the rock-salt TaC(001) / hcp Ru(0001) junction (listed from the bottom up, matched at 3:5 surface cells, strained by up to 2.5%, each crystal's close-packed rows turned from the last one's by 14°) was studied in RPBE (remark: the same calculation in r2SCAN missed its lab check; an idealized interface), where its work of adhesion (W_adh) between the lower TaC slab and the upper ruthenium slab equals 2.51 J/m^2.
Within vdW-DF-cx, the CsCl-type NiAl(110) / one sheet of graphene / CsCl-type NiAl(110) junction (listed from the bottom up, matched at 8:18:8 surface cells, strained by up to 1.4%, close-packed rows parallel, taking the sheet's zigzag rows) (remark: the same calculation in r2SCAN missed its lab check; an idealized interface; a lower structure may exist) is found to have a work of adhesion (between the graphene and the upper NiAl) of 0.39 J/m².
the all-(111) fcc Rh/rock-salt TiN/fcc Rh junction with 7 atomic planes of N-terminated TiN (listed from the bottom up, matched at 9:7:9 surface cells, strained by up to 1.2%, each crystal's close-packed rows turned from the last one's by 19° then 19°, the two leads twinned) was studied in GGA-PBEsol (remark: the same calculation in r2SCAN missed its lab check; an idealized interface), where its work of adhesion per unit area of the upper Rh to the TiN equals 2.46 J/m^2.
the bcc Mo(110) / L12 Ni3Si(111) junction (listed from the bottom up, matched at 12:4 surface cells, strained by up to 2.5%, each crystal's close-packed rows turned from the last one's by 7°) was studied in r²SCAN (remark: this method missed its lab check; an idealized interface; it has moments that may be an artifact), where its work of adhesion between bottom Mo and top Ni3Si equals 4.31 J/m^2.
Within r²SCAN, the hcp Ru(0001) / 4 atomic planes of bcc Ta(110) / fcc Rh(111) junction (listed from the bottom up, matched at 11:9:11 surface cells, strained by up to 0.3%, each crystal's close-packed rows turned from the last one's by 5° then 5°) (remark: this method missed its lab check; an idealized interface; it has moments that may be an artifact) is found to have a work of adhesion (between the lower Ru and the Ta) of 5.36 J/m² and a thermodynamic work of adhesion, Ta/upper Rh interface of 5.61 J/m^2.
the bcc Mo(110) / bcc W(110) junction (the lowest in energy of 3 small samples, listed from the bottom up, strained by up to 0.3%, close-packed rows parallel, with about 50% of the atoms exchanged at random between the two interfacial planes) was studied in r²SCAN (remark: this method missed its lab check; the mixing is imposed, and needn't be stable), where its Wad (W on Mo, demixing energy included) equals 6.60 J/m^2.
the bcc Mo(110)/CsCl-type OsAl(110) interface (listed from the bottom up, matched at 4:2 surface cells, strained by up to 2.6%, close-packed rows parallel) was studied in r²SCAN (remark: this method missed its lab check; an idealized interface; it has moments that may be an artifact), where its work of adhesion between bottom Mo and top OsAl equals 5.86 J/m^2.
Within r²SCAN, the (0001)/(111)-oriented Ru(hcp)/Rh(fcc) interface (listed from the bottom up, strained by up to 0.3%, close-packed rows parallel) (remark: this method missed its lab check; an idealized interface; it has moments that may be an artifact) is found to have a work of adhesion between lower ruthenium and upper rhodium of 5.08 J/m^2.
Within rev-vdW-DF2, the bcc W(110) / one sheet of graphene / fcc Cu(111) junction (listed from the bottom up, matched at 7:9:9 surface cells, strained by up to 2.6%, each crystal's close-packed rows turned from the last one's by 6° then 0°, taking the sheet's zigzag rows) (remark: the same calculation in r2SCAN missed its lab check; an idealized interface) is found to have a work of adhesion (between the lower W and the graphene) of 1.21 J/m² and a work of adhesion (between the graphene and the upper Cu) of 0.64 J/m².
the Si-terminated fluorite CoSi2(111) / 4 atomic planes of hcp Ru(0001) / Si-terminated fluorite CoSi2(111) junction (listed from the bottom up, matched at 7:13:7 surface cells, strained by up to 1.3%, each crystal's close-packed rows turned from the last one's by 5° then 5°, the two leads aligned) was studied in r²SCAN (remark: this method missed its lab check; an idealized interface), where its work of adhesion per unit area between ruthenium and the upper CoSi2 crystal equals 3.89 J/m^2.
Within GGA-PBEsol, the coincidence interface of W(110) with Al-terminated α-Al2O3(0001) (matched at 11:4 surface cells, rotated by 7.1°, Al2O3 strained by 3% and -3.4%) (remark: the same calculation in r2SCAN missed its lab check; an idealized interface; the partner is strained, as a thick film wouldn't be) is found to have a thermodynamic work of adhesion of 1.59 J/m^2 and a W_sep, each face keeping its interfacial atoms of 2.47 J/m^2.
Within RPBE, the N-terminated rock-salt TaN(111) / CsCl-type RuAl(110) junction (listed from the bottom up, matched at 12:8 surface cells, strained by up to 2.2%, each crystal's close-packed rows turned from the last one's by 8°) (remark: the same calculation in r2SCAN missed its lab check; an idealized interface) is found to have a work of adhesion between TaN (bottom) and RuAl (top) of 1.03 J/m^2.
the fcc Cu(111) / Zr-terminated P6/mmm Zr4Al3(10-10) junction (listed from the bottom up, matched at 15:3 surface cells, strained by up to 2.5%, each crystal's close-packed rows turned from the last one's by 16°) was studied in GGA-PBEsol (remark: the same calculation in r2SCAN missed its lab check; an idealized interface), where its work of adhesion between bottom Cu and top Zr4Al3 equals 3.02 J/m^2.
Within r²SCAN, the bcc Mo(110) / δ-Ni2Si(010) junction (listed from the bottom up, matched at 9:2 surface cells, strained by up to 2.4%, each crystal's close-packed rows turned from the last one's by 6°) (remark: this method missed its lab check; an idealized interface) is found to have a work of adhesion between bottom Mo and top Ni2Si of 4.12 J/m^2.
the L12 Al3Sc(111) / CsCl-type IrAl(110) junction (listed from the bottom up, matched at 5:12 surface cells, strained by up to 1.8%, each crystal's close-packed rows turned from the last one's by 19°) was studied in r²SCAN (remark: this method missed its lab check; an idealized interface; a layer is distorted or partly rebuilt), where its work of adhesion between Al3Sc (bottom) and IrAl (top) equals 2.67 J/m^2.
Within r2SCAN+rVV10, the CsCl-type NiAl(110) / one sheet of 2H-MoS2 / CsCl-type NiAl(110) junction (listed from the bottom up, matched at 9:12:9 surface cells, strained by up to 1.7%, each crystal's close-packed rows turned from the last one's by 14° then 14°, taking the sheet's zigzag rows) (remark: the same calculation in r2SCAN missed its lab check; an idealized interface) is found to have a work of adhesion (between the 2H-MoS2 and the upper NiAl) of 0.70 J/m².
the bcc-Mo(001)/hcp-Ru(10-10) interface (listed from the bottom up, matched at 7:6 surface cells, strained by up to 1.5%, each crystal's close-packed rows turned from the last one's by 11°) was studied in GGA-PBEsol (remark: the same calculation in r2SCAN missed its lab check; an idealized interface; a lower structure may exist), where its work of adhesion between lower molybdenum and upper ruthenium equals 5.33 J/m^2.
Within GGA-PBEsol, the Al-terminated θ-CuAl2(110) / 7 atomic planes of Ta-terminated rock-salt TaN(111) / Al-terminated θ-CuAl2(110) junction (listed from the bottom up, matched at 3:7:3 surface cells, strained by up to 2.1%, each crystal's close-packed rows turned from the last one's by 17° then 17°) (remark: the same calculation in r2SCAN missed its lab check; an idealized interface; a lower structure may exist) is found to have an adhesion work between TaN and the top CuAl2 of 2.99 J/m^2.
the bcc Mo(110) / MnP-type PdSi(010) junction (listed from the bottom up, matched at 15:3 surface cells, strained by up to 2.6%, each crystal's close-packed rows turned from the last one's by 2°) was studied in GGA-PBEsol (remark: the same calculation in r2SCAN missed its lab check; an idealized interface), where its work of adhesion between bottom Mo and top PdSi equals 3.72 J/m^2.
Within RPBE, the rock-salt TiN(001) / bcc Mo(110) junction (listed from the bottom up, matched at 5:7 surface cells, strained by up to 2.6%, each crystal's close-packed rows turned from the last one's by 9°) (remark: the same calculation in r2SCAN missed its lab check; an idealized interface) is found to have a work of adhesion (W_adh) between the lower TiN slab and the upper molybdenum slab of 2.07 J/m^2.
Within RPBE, the C54 TiSi2(001) / 4 atomic planes of hcp Ti(0001) / C54 TiSi2(001) junction (listed from the bottom up, matched at 7:19:7 surface cells, strained by up to 1.2%, each crystal's close-packed rows turned from the last one's by 11° then 11°, with a the shortest axis and c the longest) (remark: the same calculation in r2SCAN missed its lab check; an idealized interface; a lower structure may exist) is found to have a work of adhesion per unit area between titanium and the upper TiSi2 crystal of 3.26 J/m^2.
Within rev-vdW-DF2, the fcc Rh(111) / one sheet of h-BN / fcc Rh(111) junction (listed from the bottom up, matched at 13:16:13 surface cells, strained by up to 1.8%, each crystal's close-packed rows turned from the last one's by 14° then 14°, the two leads aligned, taking the sheet's zigzag rows) (remark: the same calculation in r2SCAN missed its lab check; an idealized interface; a layer is distorted or partly rebuilt) is found to have a work of adhesion (between the h-BN and the upper Rh) of 0.74 J/m².
Within GGA-PBEsol, the fcc Cu(111) / D023 Al3Zr(114) junction (listed from the bottom up, matched at 22:2 surface cells, strained by up to 2.1%, each crystal's close-packed rows turned from the last one's by 7°) (remark: the same calculation in r2SCAN missed its lab check; an idealized interface) is found to have a work of adhesion between bottom Cu and top Al3Zr of 2.88 J/m^2.
the fcc Cu(111) / 3 atomic planes of Ta-terminated WC-type TaN(0001) / fcc Cu(111) junction (listed from the bottom up, matched at 4:3:4 surface cells, strained by up to 0.4%, each crystal's close-packed rows turned from the last one's by 30° then 30°, the two leads twinned) was studied in RPBE (remark: the same calculation in r2SCAN missed its lab check; an idealized interface), where its work of adhesion per unit area of the upper Cu to the TaN equals 3.21 J/m^2.
the L12 Al3Sc(111) / 4 atomic planes of bcc Ta(110) / L12 Al3Sc(111) junction (listed from the bottom up, matched at 4:15:4 surface cells, strained by up to 4%, each crystal's close-packed rows turned from the last one's by 22° then 22°, the two leads aligned) was studied in RPBE (remark: the same calculation in r2SCAN missed its lab check; an idealized interface), where its work of adhesion per unit area between tantalum and the upper Al3Sc crystal equals 2.64 J/m^2.
Within rev-vdW-DF2, the coincidence interface of Pnma NiSi(010) with two sheets of graphene (matched at 4:21 surface cells, rotated by 12.6°, graphene strained by 2.4% and 1%) (remark: the same calculation in r2SCAN missed its lab check; an idealized interface; a lower structure may exist) is found to have a thermodynamic work of adhesion of 0.33 J/m^2 and a W_sep, each face keeping its interfacial atoms of 0.35 J/m^2.
Within GGA-PBEsol, the Si-terminated fluorite CoSi2(111) / Si-terminated fluorite NiSi2(111) junction (listed from the bottom up, strained by up to 0.7%, close-packed rows parallel) (remark: the same calculation in r2SCAN missed its lab check; an idealized interface) is found to have a work of adhesion between CoSi2 (bottom) and NiSi2 (top) of 3.11 J/m^2.
the coincidence interface of NiAl(110) with O-terminated α-quartz SiO2(0001) (matched at 15:8 surface cells, rotated by 30°, SiO2 strained by 2.9% and 0.8%) was studied in r2SCAN+rVV10 (remark: the same calculation in r2SCAN missed its lab check; an idealized interface; a lower structure may exist; the partner has distorted; the bare oxygen-rich face may have a lower form), where its thermodynamic work of adhesion equals 5.32 J/m^2 and its W_sep, each face keeping its interfacial atoms equals 6.00 J/m^2.
the hcp Ru(0001) / 7 atomic planes of Ta-terminated rock-salt TaN(111) / fcc Cu(111) junction (listed from the bottom up, matched at 12:9:13 surface cells, strained by up to 1.4%, each crystal's close-packed rows turned from the last one's by 30° then 14°) was studied in GGA-PBEsol (remark: the same calculation in r2SCAN missed its lab check; an idealized interface; a lower structure may exist), where its work of adhesion of the interface between the lower Ru and the TaN layer equals 6.02 J/m^2 and its work of adhesion per unit area of the upper Cu to the TaN equals 4.25 J/m^2.
Within r²SCAN, the rock-salt TiN(001) / CsCl-type RuAl(110) junction (listed from the bottom up, matched at 4:3 surface cells, strained by up to 2.9%, each crystal's close-packed rows turned from the last one's by 11°) (remark: this method missed its lab check; an idealized interface; it has moments that may be an artifact) is found to have a work of adhesion between TiN (bottom) and RuAl (top) of 2.18 J/m^2.
the C54 TiSi2(001) / 7 atomic planes of N-terminated rock-salt TiN(111) / hcp Ru(0001) junction (listed from the bottom up, matched at 3:7:9 surface cells, strained by up to 2.7%, each crystal's close-packed rows turned from the last one's by 18° then 19°, with a the shortest axis and c the longest) was studied in GGA-PBEsol (remark: the same calculation in r2SCAN missed its lab check; an idealized interface), where its work of adhesion (between the lower TiSi2 and the TiN) equals 3.32 J/m² and its work of adhesion per unit area of the upper Ru to the TiN equals 3.25 J/m^2.
Within RPBE, the coincidence interface of B20 CoSi(001) with Ti-terminated TiN(111) (matched at 6:15 surface cells, rotated by 0°, TiN strained by 1.5% and -2.4%) (remark: the same calculation in r2SCAN missed its lab check; an idealized interface; the interface was relaxed in a higher electronic state; its electronic or magnetic state is unsure) is found to have a thermodynamic work of adhesion of 3.46 J/m^2.